* amorphous SiO2 with 4.1 OH per nm², dichlorodimethylsilane adsorbed, 1.45 nm² cell, gas at 10 Pa: transition-state theory on ωB97M-V//r2SCAN+rVV10 (remark: not checked against measurements; one patch of a glass that a learned potential made; the slab has a lower form) log10 θ_mol,eq (fractional, non-reactive) at 250 °C -5.1